DFT results

We ran DFT (PBEsol) on Lu2ScAlO6 in C2/m and found that its volume is 11.0 Å³ per atom.
We ran SevenNet-l3i5 (machine-learned potential) on AlGaNi2Sn in P2_1/m, #11 and found that its volume is 15.4 Å³ per atom.